According to PBEsol, Zn5Se4Te (I-4m2, tetragonal) (-1% (100) biaxial strain) has a lowest ω_opt(Γ) (< 0 if imaginary) of 45.28 cm⁻¹.
According to r²SCAN, theta-alumina has a lowest ω_opt(Γ) (< 0 if imaginary) of 197.3 cm⁻¹, a lattice thermal conductivity at room temperature, averaged over x, y and z of 38.04 W/mK and a directionally averaged lattice thermal conductivity at room temperature without isotope scattering of 38.10 W/mK. Experimentally, Al2O3 (phase not stated) has a thermal conductivity of 0.29 W/(cm K) (ceramic, 293 K, 99% pure).
According to SevenNet-0 (machine-learned potential), HfPdZn2 (P4/mmm, tetragonal) has a lowest ω_opt(Γ) (< 0 if imaginary) of 63.53 cm⁻¹.
At the r²SCAN level, ScPtCuZn (I-4m2) (on the lattice of ScPtPdZn) shows a lowest ω_opt(Γ) (< 0 if imaginary) of 95.52 cm⁻¹.